Computed values

* amorphous InGaZnO4 of low density (5.53 g/cm³), O atom (neighbours Ga at 1.87 Å (which has 4 O), Zn at 2.02 Å (4 O), In at 2.24 Å (6 O), In at 2.50 Å (5 O); 3.08 Å from the defect) at interstitial H (charge -1; as H on metal; nearest metals Zn at 1.8 Å, In at 1.9 Å, Ga at 2.6 Å, Zn at 2.7 Å and Ga at 3.4 Å): r2SCAN meta-GGA (remark: such values missed their lab check; a learned potential made the glass; usually not the lowest form at this charge) quadrupole coupling C_Q of ¹⁷O 3.27 MHz, field-gradient asymmetry η 0.24